DFT results

Task: estimate the derived from a search for surface states (r²SCAN+rVV10) result for MgZn2Be3Te6 (No. 122) (remark: may differ on a face or cut of like energy).
Answer: surface band gap as a percentage of the bulk gap at the semi-local level 95 %